Computed values

ilmenite-type GeMnO3, uniaxial strain ∥ [0001]: +1%; PET-OMat-S (machine-learned potential); energy difference ΔE with respect to the unstrained lattice 0.681 meV atom⁻¹; σ_uniaxial (tensile > 0) 1.997 GPa
cubic Fe4La3O12Y (Im-3m); PET-OMat-S (machine-learned potential); volume per atom 12.2 Å3/atom